First-principles data

crystal  symmetry  system  method  remark  surface energy [J/m2]
Ti2Rh3  I4/mmm  (001) surface, 14.9 Å film  rev-vdW-DF2  doubtful: it includes the strain energy of another functional's geometry  1.90
(11-20) ZnAl<sub>4</sub>As<sub>4</sub>Se surface  No. 160  8.0 Å film  DFT-PBEsol  -  0.72
(0 0 1) TaAl surface  No. 141  10.7 Å film  DFT-r2SCAN  -  1.96
(1 0 0) Hf<sub>5</sub>CN<sub>4</sub> surface  No. 12  18.5 Å film  DFT-r2SCAN  -  2.60
(1 0 0) MgCoZn<sub>12</sub> surface  No. 12  10.4 Å film  DFT-HSE06  doubtful: it includes the strain energy of another functional's geometry  1.13
(1 0 1) Hf<sub>4</sub>ZnGa surface  No. 124  8.1 Å film  DFT-r2SCAN  -  1.91
SnPtO4  Cmmm  (100) surface, 16.3 Å film  DFT-HSE06  doubtful: it includes the strain energy of another functional's geometry  1.77
FeNi6  R-3  (10-11) surface, 4.1 Å film  DFT-r2SCAN  -  2.59
(0 0 1) TiNi<sub>2</sub>Cu surface  No. 59  13.1 Å film  DFT (LDA)  doubtful: it includes the strain energy of another functional's geometry  2.41
(0 1 0) MgBe<sub>2</sub>Se<sub>3</sub> surface  No. 9  5.8 Å film  HSEsol  doubtful: it includes the strain energy of another functional's geometry  0.57
(0 0 1) ZrF<sub>4</sub> surface  No. 14  15.3 Å film  vdW-DF3-opt1  doubtful: it includes the strain energy of another functional's geometry  0.76
(1 0 0) Mg<sub>2</sub>Rh<sub>2</sub>Al surface  No. 127  9.4 Å film  rMS-RPBEl  doubtful: it includes the strain energy of another functional's geometry  1.87
ZrS  P4/nmm  (100) surface, 8.9 Å film  DFT-HSE06  doubtful: it includes the strain energy of another functional's geometry  1.28
(0 1 0) V<sub>2</sub>Se<sub>3</sub> surface  No. 11  11.4 Å film  DFT-HSE06  doubtful: it includes the strain energy of another functional's geometry  0.62
(10-10) Mg<sub>3</sub>Ir<sub>2</sub>CuIn<sub>3</sub> surface  No. 189  6.6 Å film  r²SCAN+D3(BJ)-ATM  -  1.53
(0 0 1) Ti<sub>4</sub>NiAl<sub>7</sub> surface  No. 71  12.0 Å film  MACE-MPA-0 (machine-learned potential)  -  1.77
Pb3Sn2S3Se2  I4mm  (110) surface, 8.9 Å film  DFT-HSE06  -  0.19
(1 1 0) Sc<sub>5</sub>GeS<sub>4</sub> surface  No. 87  11.7 Å film  r²SCAN-L  doubtful: it includes the strain energy of another functional's geometry  0.92
(1 0 0) GaAl<sub>4</sub>PAs<sub>4</sub> surface  No. 44  6.0 Å film  DFT (LDA)  doubtful: it includes the strain energy of another functional's geometry  1.00
(11-20) TaTi<sub>2</sub>SiC<sub>4</sub> surface  No. 156  6.5 Å film  DFT-HSE06  doubtful: it includes the strain energy of another functional's geometry  2.02
(1 1 0) MgCdSSe surface  No. 123  16.3 Å film  DFT-PBEsol  -  0.29
Mg3Y2Au4  P-3m1  (10-10) surface, 12.3 Å film  MS0  doubtful: it includes the strain energy of another functional's geometry  1.19
(0 1 0) Zr<sub>3</sub>S surface  No. 63  15.0 Å film  DFT-PBEsol  -  1.90
(1 1 0) MgScRhPd surface  No. 216  8.9 Å film  DFT-r2SCAN  -  1.47
(1 0 0) CdZn<sub>2</sub>O<sub>3</sub> surface  No. 119  9.9 Å film  r²SCAN+D4  -  1.18
(1 1 0) MgAgBi surface  No. 216  21.1 Å film  DFT-HSE06  doubtful: it includes the strain energy of another functional's geometry  0.52
HfPdIn  P-62m  (10-10) surface, 19.7 Å film  HISS  doubtful: it includes the strain energy of another functional's geometry  1.88
(0 1 0) Sc<sub>2</sub>S<sub>2</sub>Te surface  No. 71  5.1 Å film  DFT-PBEsol  -  0.38
CaNi4Sn2  I4/mcm  (101) surface, 5.4 Å film  DFT-r2SCAN  -  1.27
(10-10) MgCu<sub>3</sub>Ga<sub>2</sub> surface  No. 194  3.6 Å film  PET-OMat-S (machine-learned potential)  -  1.17
(0 1 0) NaAuSe<sub>2</sub> surface  No. 14  8.4 Å film  DFT-PBEsol  -  0.57
(0 1 0) Ag<sub>2</sub>Cu<sub>2</sub>TeO<sub>6</sub> surface  No. 12  13.2 Å film  DFT-PBEsol  not the ground state  0.77